Calculated properties

HSE06+D3(BJ) run on hexagonal ordered In0.75Ga0.25Se (P-6m2), point defect Sb_Se (site 1 of 4), 1-in-24 replacement finished: computed max. energy gap near EF = 0.486 eV, computed energy of the lowest unoccupied state relative to the highest occupied state = 0.034 eV, largest atomic spin magnetic moment = 0.227 Bohr magnetons
LDA run on WSi2C3 (I-4m2), (100) surface, 4.7 Å film finished: electron affinity = 5.34 eV
PBEsol+DMFT run on tetragonal LaPt2TiZn (I-4m2), (1 0 0)-oriented surface, 6.0 Å slab finished: maximum PM-phase persistent d-shell moment = 0.365 Bohr magnetons, instantaneous d-shell moment (maximum over sites) = 1.679 Bohr magnetons, mass enhancement factor = 1.157
GGA-PBEsol run on La2CoAlO6 (R-3), (11-20) surface, 5.4 Å film finished: largest atomic spin magnetic moment = 1.488 Bohr magnetons
r²SCAN run on monoclinic HgK2Te2 (C2/m), (0 1 0)-oriented surface, 3.5 Å slab finished: electron affinity = 2.46 eV
PBEsol+SOC run on tetragonal CeCo2Ge2 (I4/mmm), (1 0 0)-oriented surface, 8.0 Å slab finished: electronic density of states near the Fermi level (within about 0.2 eV) = 1.636 states/eV per atom, largest atomic spin magnetic moment = 0.392 Bohr magnetons, magnitude of the largest atomic orbital magnetic moment = 0.312 Bohr magnetons
GGA-PBEsol run on tetragonal Al2CoFe (P4/mmm), point defect Zn_Al, 1-in-16 replacement finished: electronic density of states near the Fermi level (within about 0.4 eV) = 0.777 states/eV per atom, spin polarisation in the vicinity of the Fermi level = -38.76 %, M_tot per cell = 4.682 Bohr magnetons, largest atomic spin magnetic moment = 0.934 Bohr magnetons
HISS run on orthorhombic K2PtSb2 (Cmcm), (1 0 0)-oriented surface, 13.8 Å slab (remark: doubtful: the cells may differ in a second way, such as a distortion that only some of them made, so their differences needn't come from the stated change) finished: computed Eg (direct) = 1.389 eV
GGA-PBEsol run on LiCN4H2O, ultrathin sheet finished: electron affinity = 1.59 eV
r²SCAN run on Sr2SbBr (R-3m) finished: a = 4.804 angstrom, length of lattice vector c = 22.27 angstrom
HSE06 run on α-NbPd3, point defect Au_Pd (site 1 of 2), 1-in-27 replacement finished: substitutional energy = 0.58 eV
r²SCAN run on La2ZnSi (P21/m), (010) surface, 6.2 Å film finished: electronic density of states near the Fermi level (within about 0.2 eV) = 0.949 states/eV per atom
AM05 run on trigonal Bi2CaO6 (P-31m) finished: CBM effective mass = 0.35 m0
HSE06 run on monoclinic Al27Cu2Ni16 (C2/m), near configuration (remark: doubtful: it includes the strain energy of another functional's geometry) finished: binding energy Eb of the defect pair (negative for attraction) = 0.025 eV
GGA-PBEsol run on tetragonal CoNi3Si4Y2 (P-4m2) finished: total magnetic moment per atom = 0.03 μB/atom
rVV10 run on ZrSn4S7Se3 (P3m1), P substituting for Se (site 1 of 3), 1 in 9 finished: substitutional energy = 1.70 eV
LDA run on NbRhAs2 (Pnma), (100) surface, 8.5 Å film finished: electronic density of states near the Fermi level (within about 0.2 eV) = 0.703 states/eV per atom
r²SCAN run on ilmenite-type ZnTiO3 (R-3), Ag substituting for Zn, 1 in 8 finished: substitutional energy = 3.98 eV
HSE06 run on orthorhombic CoNiSi2Ti2 (Pmc2_1), (0 1 0)-oriented surface, 13.8 Å slab finished: vacuum work function = 3.62 eV
SCAN+rVV10 run on ZrMoTiSe3Te3 (Cm) finished: electronic density of states near the Fermi level (within about 0.4 eV) = 0.570 states/eV per atom
r2SCAN+D3(BJ) run on monoclinic In4N3P (Pm), point defect Se_P, 1-in-4 replacement finished: computed energy of the lowest unoccupied state relative to the highest occupied state = 0.000 eV
r2SCAN+D4 run on monoclinic Cs2F4O2Te (C2/m), (0 1 0)-oriented surface, 6.3 Å slab finished: ionisation energy = 5.89 eV
PET-OMat-S (machine-learned potential) run on RbCo3O6 (C2/m) finished: VRH shear modulus G = 25.45 GPa, polycrystalline Young's modulus (Hill) = 65.85 GPa, Poisson's ratio (Voigt–Reuss–Hill average) = 0.294, polycrystalline P-wave velocity = 4.595 km s⁻¹, transverse sound velocity vt of the polycrystalline aggregate = 2.482 km s⁻¹, elastic Debye temperature θD = 339.0 K
SOGGA run on orthorhombic Cu5Ga4Mg2 (Fmmm), point defect Cu_Mg⁰, 33-atom simulation cell finished: electronic density of states near the Fermi level (within about 0.4 eV) = 0.292 states/eV per atom